Computed values

formula, symmetry, theory, CIELAB lightness L*, CIE a*, yellowness (b*), CIELAB chroma
rhombohedral InZn2Sr4, R-3m, r²SCAN, 82, 0.00, 4, 4
tetragonal Sn3Pd4LaSr2, P-4m2, r²SCAN, 75, -2, 6, 7
orthorhombic VHfB4, Immm, r²SCAN, 76, 2, 5, 5
monoclinic Au11PdSr, C2/m, r²SCAN, 80, 3, 8, 9